Calculated properties

tetragonal Ga2InZr in No. 119 by DFT-PBEsol (remark: without LO-TO splitting) → top zone-centre optical mode 222 cm⁻¹